DFT results

Calculations on the (110) surface of TiCo2Si in Fm-3m (4.0 Å thin film) with PBEsol+SOC (remark: doubtful: it includes the strain energy of another functional's geometry) yield a γ_surf of 2.11 J m⁻².
With r2SCAN+D3(BJ), we obtain for ordered Hf0.75Ti0.25S0.5Se1.5 in P3m1 a calculated maximum bandgap in the neighbourhood of the Fermi energy of 0.261 eV and a calculated highest occupied to lowest unoccupied eigenvalue gap of 0.261 eV.